DFT results

According to rev-vdW-DF2, the reaction Ir(C2H4)2(acac)* + O* → Ir(CH3C(O)CHC(CH2)O)(C2H4)2* + OH* on Ir(100) (acac: acetylacetonate) (remark: this method missed its lab check) has an activation energy relative to the separately adsorbed reactants of 0.61 eV.